compound; case; method; ΔE vs. the undeformed cell [meV/atom]; mean in-plane 2D stress (positive = tensile) [N/m]
WTe2; 2D sheet, strained +2% along both in-plane axes; PET-OMAD-S (machine-learned potential); 8.228; 1.822